PET-OMAD-S (machine-learned potential) run on alpha-quartz GeO2(0001), 7.7 Å slab finished: surface energy = 0.86 J/m²
LDA run on TlAlSSe (space group R3m), (11-20) surface, 3.7 Å film finished: surface energy = 0.24 J/m²
rigid-ion Morse (force field) run on Sr3Ca2O5(010) (space group #12), 5.2 Å slab finished: surface energy = 1.19 J/m²
PBEsol run on CrB-type SrSi(001) (space group #63), 6.1 Å slab (remark: doubtful: it includes the strain energy of another functional's geometry) finished: surface energy = 0.84 J/m²
EAM (force field) run on hcp Ru (space group P63/mmc), (10-10) surface, 11.8 Å film finished: surface energy = 2.93 J/m²
r²SCAN run on Mo2CSi(100) (space group #31), 6.0 Å slab finished: surface energy = 2.59 J/m²
PBEsol run on MgZn2O3 (space group Immm), (001) surface, 18.0 Å film finished: surface energy = 1.76 J/m²
PBE+D3 run on MgHgZnTe3 (space group P3m1), (11-20) surface, 11.2 Å film (remark: doubtful: it includes the strain energy of another functional's geometry) finished: surface energy = 0.35 J/m²